Computed values

Q: What does DFT (PBEsol) give for La2Y2Mg2AlGa [P4mm] (1 + 1 superlattice)?
A: The density of states N(E) averaged over approximately E_F ± 0.4 eV is 0.799 states/eV per atom.

Task: estimate the HISS+SOC result for Sc2SeSF2 [P4mm] (1 + 1 superlattice).
Answer: average electron effective mass 0.42 m_0

Q: What does DFT-LDA give for tetragonal Bi2SnGaAl [P4/nmm, no. 129] (1 + 1 superlattice)?
A: The density of states N(E) averaged over approximately E_F ± 0.4 eV is 0.530 states/eV per atom.

Q: What does DFT-LDA give for RbAlAs [C2/m] (remark: doubtful: it includes the strain energy of another functional's geometry)?
A: The ΔH_f is -0.47 eV/atom.